First-principles data

the C11b MoSi2(110) / 7 atomic planes of N-terminated rock-salt TaN(111) / C11b MoSi2(110) junction, listed from the bottom up, matched at 3:7:3 surface cells, strained by up to 3.3%, each crystal's close-packed rows turned from the last one's by 19° then 19° / r2SCAN (remark: an idealized interface; a layer is distorted or partly rebuilt) / interlayer spacing (between the TaN and the upper MoSi2): 2.99 Å / shortest N-Si distance (between the TaN and the upper MoSi2): 3.09 Å / shortest N-Mo distance (between the TaN and the upper MoSi2): 3.38 Å / shortest Ta-Si distance (between the TaN and the upper MoSi2): 2.60 Å